Simulation summary

Task: estimate the LDA on r²SCAN+rVV10 geometries result for a free-standing slab model of the anatase (I41/amd) TiO2 (001) surface containing 6 cation layers (2×2 periodicity, 3 × (oxygen exchanged for NH) on each of the two faces per 57 Å² cell) (remark: not checked against measurements; these methods wrongly put other TiO2 phases below rutile).
Answer: energy relative to the bulk rutile (P42/mnm) phase and free NH3 and H2O at 0 K 536.9 meV per cation and parent-crystal energy referenced to the bulk P42/mnm rutile phase -35.8 meV per cation